Q: What does DFT-r2SCAN give for an H atom (neighbours Ga at 1.63 Å (which has 3 O), Zn at 1.76 Å (3 O); nearest O at 2.65 and 2.70 Å) at an O vacancy holding one H (charge -1; as H on metal; the missing O was bonded to 1 In, 1 Ga and 1 Zn; nearest metals Zn at 1.6 Å, Ga at 2.1 Å, In at 2.7 Å, In at 3.6 Å and In at 3.7 Å) in low-density amorphous structure of InGaZnO4 at 5.24 grams per cubic centimetre (remark: such values missed their lab check, which had only other elements; a learned potential made the glass; metals trap two of the electrons, and in HSE06 such forms are almost never as stable as charge +1; includes a lasting rearrangement of the glass)?
A: The electric quadrupole coupling constant C_Q of the ²H nucleus is 0.094 MHz and the asymmetry parameter of the nuclear quadrupole interaction is 0.03.